DFT results

With r2SCAN+rVV10, we obtain for the band of the Si-N stretch of N bonded to two C and Si (mixed with the skeletal bend at Si bonded to two C, N and O; skeletal bend at N bonded to two C and Si; one mode per cell) at the reacting site after the step O-H* + SiMe3(NC4H8) → O-SiMe2(NC4H8)* + CH4 on amorphous SiO2 with 4.1 OH per nm² (1.5 nm² cell) (remark: not checked against measurements; one small patch, and a learned potential made the glass; the product may have lower forms; less sure, as it couples to atoms that were held) an IR band intensity per simulation cell (electric field along the surface normal) of 6.0 km/mol.